Within r²SCAN on r²SCAN+rVV10 geometries, the adsorbed product of the step O-In(acac)2* + H2O → O-In(OH)(acac)* + Hacac (earlier: In(acac)3 binds at O-H and loses acac as Hacac) on am-InGaZnO4 with a surface OH concentration of 6.9 per nm² (coverage 0.86 per nm²) (remark: one small patch, and a learned potential made the glass; the surface is metastable, as it has a lower form; the product may have lower forms) is found to have a vacuum level (VL) shift due to the adsorbate, referenced to the adsorbate-free surface of 0.16 eV.

Intact adsorbed SiH2 on am-SiO2 with a surface OH concentration of 4.1 per nm² (coverage 0.69 per nm²) was studied in r²SCAN on r²SCAN+rVV10 geometries (remark: one small patch, and a learned potential made the glass; the surface is metastable, as it has a lower form; at best metastable, as a reacted form is lower), where its vacuum level (VL) shift due to the adsorbate, referenced to the adsorbate-free surface equals 0.32 eV.

Intact adsorbed InCl3 on (2×1)-reconstructed Si(100) surface with each dimer atom capped by one H (coverage 0.85 per nm²) was studied in r²SCAN on r²SCAN+rVV10 geometries (remark: at best metastable, as a reacted form is lower), where its vacuum level (VL) shift due to the adsorbate, referenced to the adsorbate-free surface equals 0.66 eV.

The adsorbed product of the step O-H* + (O)2AlCl* → (O)3Al* + HCl (earlier: AlCl3 monomer binds at O-H and loses Cl as HCl, then the grafted group loses Cl as HCl to another O-H) on hydroxyl-covered (0001) face of alpha-Al2O3 bearing 15.3 bridged OH groups per square nanometre (coverage 0.73 per nm²) was studied in r²SCAN on r²SCAN+rVV10 geometries (remark: the product may have lower forms), where its vacuum level (VL) shift due to the adsorbate, referenced to the adsorbate-free surface equals 0.54 eV.

Within r²SCAN on r²SCAN+rVV10 geometries, intact adsorbed H2O on clean monoclinic HfO2(-111) surface (coverage 0.76 per nm²) (remark: at best metastable, as a reacted form is lower) is found to have a vacuum level (VL) shift due to the adsorbate, referenced to the adsorbate-free surface of -0.21 eV.

Reacted H2O (split into OH (on Si) and H (on N)) on bare β-Si3N4(0001) (coverage 0.67 per nm²) was studied in r²SCAN on r²SCAN+rVV10 geometries (remark: the surface is metastable, as it has a lower form; other products may be lower), where its vacuum level (VL) shift due to the adsorbate, referenced to the adsorbate-free surface equals 0.00 eV.